Calculated properties

formula; symmetry; case; functional; remark; result
monoclinic CoCu5Al4; C2/m; -; r2SCAN; -; "D(E) averaged from about 0.4 eV below to about 0.4 eV above EF 0.342 states/eV per atom; degree of spin polarisation around EF -24.25 %; largest atomic spin magnetic moment 1.667 μB"
monoclinic SrB2F8; C2/m; Si-for-B substitution (Si_B), 1/8 substitution; r2SCAN; -; "net magnetic moment of the simulation cell (spin only) 1 μB; largest atomic spin magnetic moment 0.160 μB"
MgScIr2Ga2; -; (11-20) film, about 9 Å thick, with Ge for the outermost Ga; HISS; doubtful; D(E) averaged from about 0.2 eV below to about 0.2 eV above EF 0.288 states/eV per atom
triclinic Cr3OsS4; P-1; -; MACE-MPA-0 (machine-learned potential); -; E_form -0.34 eV/atom
orthorhombic Hf3AlN; Cmcm; -; r2SCAN; -; "cell parameter a 3.307 Å; b-axis length 11.35 Å; c-axis length 8.858 Å"
monoclinic Hg2Zn2S2TeSe; Cm; -; PET-MAD-S 1.6+D3(BJ) (machine-learned potential); -; average volume per atom 25.1 A^3/atom
tetragonal ZrPd14Sn; P4/mmm; neutral missing Pd atom (V_Pd) (site 1 of 5), pure-element reservoirs, 32-atom supercell; r2SCAN+SOC; doubtful: it includes the strain energy of another functional's geometry; ΔEf 1.58 eV
tetragonal RhCo; I41/amd; (100)-oriented surface, 5.4 Å thick film; r2SCAN; -; "D(E) averaged from about 0.2 eV below to about 0.2 eV above EF 1.039 states/eV per atom; degree of spin polarisation around EF -54.33 %; largest atomic spin magnetic moment 2.212 μB"
Ba5Bi2O2; C2/m; (010) surface, 5.5 Å film; r2SCAN+D3(BJ)-ATM; -; VBM depth below vacuum 1.95 eV
Cu6Zn6In; C2/m; -; MS-B86bl; -; D(E) averaged from about 0.4 eV below to about 0.4 eV above EF 0.209 states/eV per atom
hexagonal YbZnPb; P63mc; -; r2SCAN+rVV10; doubtful: it includes the strain energy of another functional's geometry; E_form -0.49 eV/atom
triclinic PVS4; P-1; neutral missing vanadium atom (Va_V), pure-element reservoirs, 36-atom supercell; rVV10; -; ΔEf 4.38 eV
tetragonal HfPtPd2; I4/mmm; (100)-oriented surface, 5.9 Å thick film; HSE06; -; calculated energy band gap 0.00 eV
orthorhombic La2NiS; Cmcm; -; r2SCAN+SOC; -; D(E) averaged from about 0.4 eV below to about 0.4 eV above EF 0.748 states/eV per atom
BaSiF6; Fm-3m; (001) surface, 12.8 Å film; LDA; -; VBM depth below vacuum 8.47 eV
SrEuAg2Cu2Ge4; C222; -; r2SCAN; -; bulk elastic modulus 78 GPa
Cu3Au-type MnNi3; -; Ti-for-Mn substitution (Ti_Mn), 1/8 substitution; optPBE-vdW; -; "D(E) averaged from about 0.4 eV below to about 0.4 eV above EF 1.048 states/eV per atom; degree of spin polarisation around EF 6.80 %; net magnetic moment of the simulation cell (spin only) 33.15 μB; largest atomic spin magnetic moment 3.264 μB"
SrTiN2; -; (100) surface slab, ≈10-Å-thick layer; HSE06; -; VBM depth below vacuum 3.95 eV
cubic RhCoZnAl; F-43m; (110)-oriented surface, 8.2 Å thick film; PBEsol; -; surface energy per unit area 2.23 J/m2
Fe2Si; P-3m1; Ge substituting for Si, 1 in 12; r2SCAN; doubtful; "D(E) averaged from about 0.4 eV below to about 0.4 eV above EF 0.424 states/eV per atom; degree of spin polarisation around EF 31.12 %; net magnetic moment of the simulation cell (spin only) 24.24 μB; largest atomic spin magnetic moment 2.801 μB"
hexagonal Mn4ZnN3; P63/mmc; -; SCAN+rVV10; -; "D(E) averaged from about 0.4 eV below to about 0.4 eV above EF 0.482 states/eV per atom; degree of spin polarisation around EF 10.02 %; largest atomic spin magnetic moment 3.690 μB"
rhombohedral AuCu5Sn6; R-3; -; r2SCAN; -; calculated energy band gap 0.00 eV
Sc4C2F3; -; N-for-C substitution (N_C) in a sheet, 1/8 substitution; r2SCAN+D3(BJ)-ATM; -; D(E) averaged from about 0.4 eV below to about 0.4 eV above EF 0.291 states/eV per atom
Mg5In; Amm2; (100) surface, 6.5 Å film; TM; doubtful: it includes the strain energy of another functional's geometry; surface energy per unit area 0.91 J/m2